First-principles data

Crystal & Space group & System & Theory & Remark & Result \\
\hline
amorphous SiO$_{2}$ surface with an OH density of 4.1 nm⁻² & - & Mo(CO)6 adsorbed on a full inhibitor layer of HCOOH (bound by HCOOH + OH* → CHO2* + H2O; 4.1 per nm²), less one molecule per cell,, simulation cell cross-section 1.45 nm² & transition-state theory on r2SCAN+rVV10 & not checked against measurements; one patch of a glass that a learned potential made; the slab has a lower form; with estimated vibrations & Arrhenius E$_{des}$ for intact molecular desorption at 250 °C 0.77 eV; log10(ν$_{des}$ / s⁻¹) for desorption of the intact molecule at 250 °C 16.4; decadic logarithm of the molecular desorption rate constant in s⁻¹ at 150 °C 7.2; decadic logarithm of the molecular desorption rate constant in s⁻¹ at 250 °C 9.0; decadic logarithm of the molecular desorption rate constant in s⁻¹ at 350 °C 10.2 \\
gas-phase dissociative electron attachment e⁻ + Pt(MeCp)Me2 → Pt(MeCp)Me⁻ (rearranged) + CH3 & - & - & PBE0-D3(BJ)//ωB97X-D3(BJ) & not checked against measurements & thermodynamic energy threshold E$_{thr}$ at 0 K 1.08 eV \\
perovskite-type BaSnO$_{3}$ & - & (111) epilayer with -2% biaxial strain, sp. gr. R-3m & DD-PBE0 on r2SCAN+rVV10 geometries & not checked against measurements & calculated electronic band gap 3.29 eV \\
gaseous CHClBr2⁺ & - & doublet, rearranged, cation of: dibromochloromethane & ωB97X-D3(BJ) & - & zero-point energy 0.515 eV; lowest harmonic frequency 188 cm-1; highest normal-mode frequency (harmonic) 3212 cm-1 \\
amorphous HfO2 with 6.7 OH per nm² & - & reaction triazole → C2H2N3* + H* (by N-H scission; triazole = 1,2,4-triazole), 1.19 nm² cell & rev-vdW-DF2//r2SCAN+rVV10 & not checked against measurements; one patch of a glass that a learned potential made & reaction energy before product desorption, relative to the separated reactants -0.95 eV \\
vanadium aluminium carbide (V$_{2}$AlC) & P6$_{3}$/mmc, #194 & interstitial Co (Co$_{\mathrm{i}}$) diffusion & DFT (r2SCAN) & - & local magnetic moment on Co in the transition state 0.71 μB; saddle-point relaxation volume 11.6 Å^3; shortest Co-Al interatomic distance at the saddle point 2.11 Å; shortest Co-V interatomic distance at the saddle point 2.34 Å \\
wurtzite aluminium nitride & - & As substituting for Al (As$_{\mathrm{Al}}$), q = -2, As relaxed off-site, no electron–phonon scattering, defect density 1e20 cm⁻³ & PBEsol (partly with r2SCAN force constants) + T-matrix and Boltzmann transport & the same calculation in r2SCAN missed its lab check on dopants that give free carriers; the defect's scattering is probably a little low; from a small supercell, whose images affect the defect strongly & ⟨τ$_{ph}$-def⁻¹⟩ at 2 THz 11 ns⁻¹; ⟨τ$_{ph}$-def⁻¹⟩ at 3 THz 130 ns⁻¹; ⟨τ$_{ph}$-def⁻¹⟩ at 4 THz 160 ns⁻¹; ⟨τ$_{ph}$-def⁻¹⟩ at 6 THz 220 ns⁻¹; ⟨τ$_{ph}$-def⁻¹⟩ at 8 THz 200 ns⁻¹; ⟨τ$_{ph}$-def⁻¹⟩ at 12 THz 160 ns⁻¹ \\
lone Mo atom adsorbed on Rh(111) with both in-plane lattice constants expanded by 3% & - & - & DFT (PBEsol) & not checked against measurements & hopping diffusion barrier E$_{hop}$ along the lowest-barrier direction 0.489 eV \\
gas-phase reaction Ir(allyl)(chd) → Ir(allyl) + chd & - & chd: 1,3-cyclohexadiene & a collision-limit estimate on PBE0-D3(BJ) & not checked against measurements & common logarithm of an upper bound on the high-pressure-limit rate constant in s⁻¹ at 200 °C -16.3; common logarithm of an upper bound on the high-pressure-limit rate constant in s⁻¹ at 300 °C -10.1; common logarithm of an upper bound on the high-pressure-limit rate constant in s⁻¹ at 400 °C -5.7 \\
Ir$_{5}$TiMg$_{2}$B$_{2}$ & P4/mbm, #127 & at the r2SCAN equilibrium geometry & hybrid DFT (HSE06) & - & a-axis ρ₀λ figure of merit in the constant-mean-free-path approximation 29.5 ×10⁻¹⁶ Ω m²; resistivity–mean free path product for transport along c, constant-λ approximation 14.6 ×10⁻¹⁶ Ω m²; ρλ product (constant mean free path, from the direction-averaged conductivity) 22.0 ×10⁻¹⁶ Ω m² \\
amorphous gallium-zinc oxide (1:5 Ga:Zn) & - & O atom (bonded to 1 Ga and 2 Zn; 2.90 Å from the defect) at an O vacancy (charge 0; the missing O was bonded to 1 Ga and 2 Zn; nearest metals Ga at 1.6 Å, Zn at 1.6 Å, Zn at 1.7 Å, Zn at 3.2 Å and Ga at 3.3 Å) & DFT (r2SCAN) & not checked against measurements; a learned potential made the glass; with the core hole its sign may differ & ΔE$_{B}$(O 1s, initial state) with respect to the pristine-film O average -0.32 eV; initial-state O 1s core-level shift (CLS) from the same atom's binding energy in the pristine structure -0.05 eV \\
a single O adatom on bare GaN(10-10) & - & - & transition-state theory on HSE06//r2SCAN+rVV10 with r2SCAN+rVV10's prefactor & the same calculation in r2SCAN+rVV10 missed its lab check on barriers & hopping rate per path in the second easiest direction at 25 °C 1.9e-08 s⁻¹; hopping rate per path in the second easiest direction at 100 °C 0.00031 s⁻¹; hopping rate per path in the second easiest direction at 250 °C 20 s⁻¹; hopping rate per path in the second easiest direction at 400 °C 9600 s⁻¹ \\
Mo substituting for Si at the coincidence interface of tetragonal MoSi2(110) with TiN(001) & - & TiN strained 2.7% and -3.8% to fit a 6:12 surface-cell match at 1.7°, antisite density one per 1.06 nm² & DFT (PBEsol) & the same calculation in r2SCAN missed its lab check; an idealized interface, with no sites tried inside the TiN & change in work of separation per antisite atom from the Rice–Wang model, antisite on the MoSi$_{2}$ fracture surface, negative for embrittlement 1.18 eV \\
Cl_i in a-InGaZnO$_{4}$ (quench rate 3 K/ps) & - & E$_{F}$ at the CBM, referenced to ½Cl$_{2}$ & hybrid DFT (HSE06) & a learned potential made the glass; not checked against measurements & site-to-site standard deviation of the formation energy in charge state -1 0.34 eV \\
reaction SiHFI$_{2}$(g) + e⁻ → SiHFI⁺(g) + I(g) + 2e⁻ & - & - & CCSD(T)//ωB97X-D3(BJ) & not checked against measurements & thermodynamic energy threshold E$_{thr}$ at 0 K 10.81 eV \\
(110)-cut slab of B1-MgO (Fm-3m) with 10 cationic layers and vacuum on both sides & - & uncapped, biaxial strain: -2% & HSE06 on r2SCAN+rVV10 geometries & not checked against measurements & specific surface energy (mean of both faces, relative to the equally strained crystal) 2.45 J m-2; energy relative to the bulk rock salt (Fm-3m) phase without strain 388.9 meV per cation; energy of the equally strained crystal that it was cut from relative to the bulk rock salt (Fm-3m) phase without strain 25.3 meV per cation; magnitude of the vacuum potential step across the slab 0.00 eV \\
an interstitial O2 molecule in amorphous In-Ga-Zn oxide (In:Ga:Zn = 3:1:2) & - & at a site beside a void where it rests at charge 0 as a triplet O2 molecule, with O bonded to no metal, and O bonded to no metal, Fermi level at the conduction band minimum, against O2 gas & DD-PBE0 & a learned potential made the glass; not checked against measurements, and a related check on crystals missed; without dispersion; one site in one model; includes a lasting rearrangement of the glass & defect formation energy E^f[X^q] for q = -2 -0.99 eV \\
solid Ba(C14H23)2(thf) (C14H23 has SMILES CC(C)c1cc(C(C)C)c(C(C)C)[cH-]1) & - & hypothetical molecular crystal isostructural with its strontium counterpart, space group C2/c, 2 formula units per primitive cell & r2SCAN-D4//rev-vdW-DF2 & the same calculation in rev-vdW-DF2 missed its lab check on differences between like compounds & static energy of sublimation ΔE$_{sub}$, phonons and molecular vibrations excluded 162.7 kJ/mol; enthalpy of sublimation at 298 K, estimated as the static sublimation energy minus 2RT 157.8 kJ/mol; change in D4 dispersion energy on sublimation (static, gas minus crystal) 106.0 kJ/mol \\
otherwise clean Si(001)-(2×1) with a Ge top layer & - & reaction BH* → B* + H* (decomposition of an adsorbed fragment; the group's H moves to a surface Ge atom that is two bonds from its site) bridging the two atoms of one dimer (Ge and Ge), periodic surface cell, 2.36 nm² & transition-state theory on RPBE//r2SCAN+rVV10 & r2SCAN+rVV10 missed its lab check on barriers & log10 k (k in s⁻¹) at 400 °C 2.2; log10 k (k in s⁻¹) at 600 °C 4.8; log10 k (k in s⁻¹) at 800 °C 6.4; log10 k (k in s⁻¹) at 1000 °C 7.5 \\
the reaction NH3* + O* → NH2* + OH* on Ir(111) precovered with 7.8 O per nm² & - & 1.03 nm² cell & RPBE//rev-vdW-DF2 & the top lies below the separated reactants or products & activation energy relative to the separately adsorbed reactants 0.61 eV; reverse reaction barrier with respect to separately adsorbed products -0.07 eV; E$_{TS}$(covered) − E$_{TS}$(clean), both relative to the gas phase 0.87 eV \\
surface fragment Al(Me-amd)I2 on the Al/Ir-terminated (110) face of IrAl & - & Me-amd: N,N'-dimethylacetamidinate & rev-vdW-DF2 & an adsorbate has partly split; some starts fell apart, so it may be short-lived & longest C-N bond length in the adsorbate 1.50 Å; internal C-C bond length of the adsorbate 1.50 Å; Al–N bond distance in the adsorbate 2.03 Å; longest Al-I bond length in the adsorbate 3.05 Å \\
gas-phase dissociation NEtMe2 → NEtMe + CH3 & - & parent molecule: ethyldimethylamine & r2SCAN-D4//ωB97X-D3(BJ) & not checked against measurements & D_0 2.84 eV \\
polar orthorhombic (Pca21) HfO2 with Ce on 3.12% of the cation sites & - & stress-free, one quasi-random Hf31CeO64 cell, uniform polarization reversal through the tetragonal structure & DFT (LDA) & not checked against measurements & energy barrier to polarisation reversal, ΔE$_{b}$ 70.2 meV per formula unit; energy of the switched state referenced to the as-built state, dopants staying on the same sites -0.1 meV per formula unit; spontaneous polarisation along c, taken as half the switched charge 55.5 μC/cm² \\
second activated complex formed as HCl splits the yttrium–oxygen bond of Y(OH)$_{2}$(H$_{2}$O)-OY(OH)$_{2}$(H$_{2}$O) (a cluster mimicking Y$_{2}$O$_{3}$) in aqueous solution & - & 3 further explicit waters, etchant at 1 mol/L, its parts already together, a path on which the metal first binds the new group; at this point: Y-O breaks & B3LYP-D4/C-PCM & - & Y(central)–O(leaving) bond length 3.199 Å; magnitude of the unstable-mode frequency 108 cm-1 \\
amorphous SiO$_{2}$ with one added Rh atom & - & q = -1, midgap Fermi level, mean over the most stable site in each supercell & DFT (r2SCAN) & not checked against measurements; a learned potential made the glass & E$_{sol}$ (ref. bulk Rh) 5.07 eV; solution energy relative to a free Rh atom -0.34 eV \\
gas-phase reaction InH3(C2H4) → InH3 + C2H4 & - & - & a collision-limit estimate on ωB97M-V//PBE0-D3(BJ) & not checked against measurements & common logarithm of an upper bound on the high-pressure-limit rate constant in s⁻¹ at 200 °C 12.1; common logarithm of an upper bound on the high-pressure-limit rate constant in s⁻¹ at 300 °C 12.6; common logarithm of an upper bound on the high-pressure-limit rate constant in s⁻¹ at 400 °C 13.0 \\
TiN(111), with a full layer of O in the places of the next N, and H on one O in three & - & aniline adsorbed, 0.93 nm² cell, gas at 10 Pa & transition-state theory on optB88-vdW//r2SCAN+rVV10 & not checked against measurements & log10 of the equilibrium site occupancy (fraction of sites) by the intact molecule at 250 °C, neglecting reactions -3.9 \\
O in place of one Ta atom 0.8 Å below the Si-terminated TaSi2(10-12) surface & - & O relaxes off the site & rev-vdW-DF2 & this method missed its lab check on pure metals; a host atom moved far off its site; metastable, as a structure with a displaced host atom lies lower & energy to replace one tantalum atom with oxygen, using gaseous H$_{2}$O minus H$_{2}$ as the source and solid tantalum as the sink 1.56 eV; ΔE$_{seg}$ (this site minus the equivalent site at 4.2 Å depth) -2.27 eV \\
single P-for-Si substitution 3.3 Å under the mixed Ni–Si termination of NiSi(010) & - & axes chosen so that b < a < c & RPBE on rescaled rev-vdW-DF2 geometries & the same calculation in rev-vdW-DF2 missed its lab check on pure metals & formation energy of substitutional P at the Si site relative to PH$_{3}$(g) − 3/2 H$_{2}$(g) and Si(s) 0.33 eV; ΔE$_{seg}$ (this site minus the equivalent site at 5.0 Å depth) 0.03 eV \\
amorphous multicomponent oxide with In, Ga and Zn cations in a mole ratio of 1:2:1 & - & Zn atom (neighbours O at 1.87, 1.95 and 1.96 Å; nearest metal Ga at 2.98 Å; 1.88 Å from the defect) at an O vacancy (charge +1; the missing O was bonded to 2 Ga and 1 Zn; nearest metals Ga at 1.9 Å, Zn at 1.9 Å, Ga at 1.9 Å, Ga at 3.1 Å and Ga at 3.3 Å) & LAK on r2SCAN geometries & not checked against measurements; a learned potential made the glass; the structure isn't a minimum in HSE06; the isotropic part lacks core polarization; this form is never the stable one in HSE06 & a$_{iso}$(⁶⁷Zn) 21.0 MHz; smallest-magnitude ⁶⁷Zn A-tensor principal component 13.8 MHz; intermediate-magnitude principal value of the ⁶⁷Zn hyperfine tensor 15.9 MHz; principal ⁶⁷Zn HFCC (largest in magnitude) 33.3 MHz \\
isolated system of one neutral zirconium atom and one neutral iodine atom & - & zero of energy at infinitely separated atoms, lowest electronic state obtained & scalar-relativistic LDA & not checked against measurements & energy relative to the separated atoms at R = 0.35 Å 8279.7 eV; energy relative to the separated atoms at R = 0.4 Å 5674.2 eV; energy relative to the separated atoms at R = 0.45 Å 4062.2 eV; energy relative to the separated atoms at R = 0.5 Å 3020.4 eV; energy relative to the separated atoms at R = 0.6 Å 1745.3 eV; energy relative to the separated atoms at R = 0.7 Å 1021.5 eV \\
Au$_{3}$Zr & Pmmn, #59 & (111) top surface, in-plane current perpendicular to [10-1], single crystal, fully diffuse surfaces, setting with a < b & r2SCAN + a Boltzmann size-effect model & not checked against measurements; its bulk resistivity comes from a calculation that missed its lab check & resistivity of a 5 nm wide square wire at 295 K 45.6 micro-ohm cm; resistivity of a 10 nm wide square wire at 295 K 34.5 micro-ohm cm; resistivity of a 20 nm wide square wire at 295 K 29.1 micro-ohm cm \\